First-principles data

## BaHfP2 (R-3m)
DFT (r2SCAN) results
D(E) averaged from about 0.2 eV below to about 0.2 eV above EF: 0.132 states/eV per atom

## Cu4PdU (F-43m)
PBEsol+SOC results
D(E) averaged from about 0.2 eV below to about 0.2 eV above EF: 1.488 states/eV per atom

## LaNiO3 (R-3c), +2.4% uniaxial strain along [1-100], other dimensions held
DFT (LDA) results
remark: doubtful: the average over energy may be far from the value at the Fermi level itself, and can even change the other way
D(E) averaged from about 0.2 eV below to about 0.2 eV above EF: 0.436 states/eV per atom

## Mo3Zr4 (C2/m)
DFT (r2SCAN) results
D(E) averaged from about 0.2 eV below to about 0.2 eV above EF: 1.135 states/eV per atom

## MoNi2Rh (P4/mmm)
v2-sregTM results
D(E) averaged from about 0.2 eV below to about 0.2 eV above EF: 1.038 states/eV per atom
average vF: 2.648 10⁵ m/s
spin polarisation in the vicinity of the Fermi level: 23.38 %
maximum atom-resolved spin moment: 0.535 μB

## C2PbSnTi4 (P2/m)
MS0 results
D(E) averaged from about 0.2 eV below to about 0.2 eV above EF: 0.593 states/eV per atom

## BaCu2Pt3 (P6/mmm), -1.2% uniaxial strain along [0001]
DFT (r2SCAN) results
D(E) averaged from about 0.2 eV below to about 0.2 eV above EF: 0.500 states/eV per atom
strain energy: 1.675 meV/atom
applied uniaxial stress (σ > 0 for tension): -2.061 GPa

## 1T-TaS2 (P-3m1), -1% uniaxial strain along [11-20]
HSE06+D3(BJ) results
D(E) averaged from about 0.2 eV below to about 0.2 eV above EF: 0.384 states/eV per atom
average vF: 6.776 10⁵ m/s

## Mn2TiV6 (C2/m)
rMS-RPBEl results
D(E) averaged from about 0.2 eV below to about 0.2 eV above EF: 0.970 states/eV per atom

## Cr3Ge (Fm-3m), -1% biaxial strain in the (111) plane
hybrid DFT (HSE06) results
D(E) averaged from about 0.2 eV below to about 0.2 eV above EF: 0.380 states/eV per atom
spin polarisation in the vicinity of the Fermi level: -99.53 %
maximum atom-resolved spin moment: 3.097 μB

## Au5In2Pd (Pmm2)
DFT (r2SCAN) results
D(E) averaged from about 0.2 eV below to about 0.2 eV above EF: 0.300 states/eV per atom

## BiSe3Te (P21/m), at 1.5 GPa
DFT (PBEsol) results
D(E) averaged from about 0.2 eV below to about 0.2 eV above EF: 0.349 states/eV per atom

## Ge5MoNb2Si (C2)
hybrid DFT (HSE06) results
D(E) averaged from about 0.2 eV below to about 0.2 eV above EF: 0.239 states/eV per atom

## Ag2CaPbSSe3 (P1), at 1.5 GPa
hybrid DFT (HSE06) results
D(E) averaged from about 0.2 eV below to about 0.2 eV above EF: 0.342 states/eV per atom

## CoCu4Nb (F-43m), on the lattice of NbIrCu4
MS1 results
D(E) averaged from about 0.2 eV below to about 0.2 eV above EF: 0.626 states/eV per atom
spin polarisation in the vicinity of the Fermi level: 2.18 %
maximum atom-resolved spin moment: 1.738 μB

## Ge4NiTi (F222)
hybrid DFT (HSE06) results
D(E) averaged from about 0.2 eV below to about 0.2 eV above EF: 0.380 states/eV per atom

## Ba2In5Al3 (P-4m2), +0.75% biaxial strain in the (001) plane
MGGAC results
remark: doubtful
D(E) averaged from about 0.2 eV below to about 0.2 eV above EF: 0.244 states/eV per atom

## Cu2P2Sn (P-3m1)
hybrid DFT (HSE06) results
D(E) averaged from about 0.2 eV below to about 0.2 eV above EF: 0.308 states/eV per atom

## WFeCo4Al2 (R-3m)
LAK results
D(E) averaged from about 0.2 eV below to about 0.2 eV above EF: 0.294 states/eV per atom
spin polarisation in the vicinity of the Fermi level: 99.90 %
maximum atom-resolved spin moment: 3.107 μB

## Mn4N (Pm-3m), +3% biaxial strain in the (110) plane, other dimensions held
DFT (r2SCAN) results
D(E) averaged from about 0.2 eV below to about 0.2 eV above EF: 0.861 states/eV per atom
spin polarisation in the vicinity of the Fermi level: -66.92 %
maximum atom-resolved spin moment: 4.025 μB
expt.: unstrained Mn4N (Pm-3m): ordered moment 0.9 μB (for Mn, face-centre site)

## MoS4Ti (P-6m2), +1% biaxial strain in the (0001) plane
DFT (LDA) results
D(E) averaged from about 0.2 eV below to about 0.2 eV above EF: 0.321 states/eV per atom

## BaFe4P4Y (P4/mmm), at 3 GPa
hybrid DFT (HSE06) results
D(E) averaged from about 0.2 eV below to about 0.2 eV above EF: 0.361 states/eV per atom
G_VRH: 101.5 GPa
polycrystalline Young's modulus (Hill): 244.6 GPa
C11: 338.3 GPa
C12: 74.93 GPa
C13: 76.91 GPa

## Ta8Cd (I4/mmm)
DFT (PBEsol) results
D(E) averaged from about 0.2 eV below to about 0.2 eV above EF: 0.888 states/eV per atom

## CeAgCd (P-62m), on the lattice of CeCuCd
DFT (PBEsol) results
D(E) averaged from about 0.2 eV below to about 0.2 eV above EF: 2.190 states/eV per atom